Calculated properties

We ran r²SCAN+rVV10 on orthorhombic potassium cyanide (001) in Pmmn, no. 59 (15.8 Å slab) (remark: doubtful: it includes the strain energy of another functional's geometry) and found that its surface energy is 0.36 J/m².
When MgNi (10-10) in P63/mmc, no. 194 (8.6 Å slab) is calculated with MACE-MPA-0 (machine-learned potential), the surface energy is 1.43 J/m².
We ran PBEsol on CdSnGe2O6 (001) in C2/c, no. 15 (7.9 Å slab) and found that its surface energy is 0.83 J/m².
We ran r²SCAN+SOC on Cu5Ge (100) in C2/m, no. 12 (11.4 Å slab) (remark: doubtful: it includes the strain energy of another functional's geometry) and found that its surface energy is 1.53 J/m².
When BaYb2NiO5 (100) in Immm, no. 71 (5.5 Å slab) is calculated with SevenNet-l3i5 (machine-learned potential), the surface energy is 1.12 J/m².
We ran r2SCAN on CaSc4Pd5 (110) in P4/mmm, no. 123 (7.0 Å slab) and found that its surface energy is 1.19 J/m².
When Nb2Ru3Al (110) in P4/mmm, no. 123 (8.7 Å slab) is calculated with optB86b-vdW (remark: doubtful: it includes the strain energy of another functional's geometry), the surface energy is 2.36 J/m².
When MoRuNi (010) in P21/m, no. 11 (8.4 Å slab) is calculated with PET-OMat-S (machine-learned potential), the surface energy is 2.37 J/m².
We ran LDA on alpha-ruthenium tetraphosphide (010) (4.7 Å slab) (remark: doubtful: it includes the strain energy of another functional's geometry) and found that its surface energy is 1.73 J/m².
When TiRuSi (100) in Pnma, no. 62 (9.0 Å slab) is calculated with PET-MAD-S 1.6 (machine-learned potential), the surface energy is 2.74 J/m².
We ran PBEsol on the (110) surface of Hf2VPt in P4/mmm (9.2 Å film) and found that its surface energy is 2.03 J/m².
We ran r2SCAN on KSrBi (10-10) in P63/mmc, no. 194 (15.3 Å slab) and found that its surface energy is 0.85 J/m².